Simulation summary

RPBE on rescaled r2SCAN geometries gives cleavage through a sheet of Ca on Ru sites in the (0001) plane of Ru (P63/mmc) (3.95 Ca per nm² or 1 per 4 primitive cells of the plane, neutral cell, cut between atomic planes 2.13 Å apart) (remark: not checked against measurements) a change in the work of rigid separation from the pure host value, per calcium atom of -1.46 eV, a maximum traction under rigid separation (estimated at the r2SCAN peak-traction opening) of 27.5 GPa and a relative change in peak traction compared with the pure crystal, estimated at the r2SCAN peak opening of -21.2 %.